Simulation summary

Within DFT (r2SCAN), trigonal MgZn2P2 in P-3m1, No. 164 is found to have a high-frequency edge of the phonon DOS of 345 cm-1, a highest zone-center longitudinal optical phonon frequency of 345 cm-1, an average phonon frequency of 193 cm-1, a Debye temperature θD from the average phonon frequency of 371 K, a largest phonon band gap of 0 cm-1 and a zero-point energy (ZPE) of 35.9 meV/atom.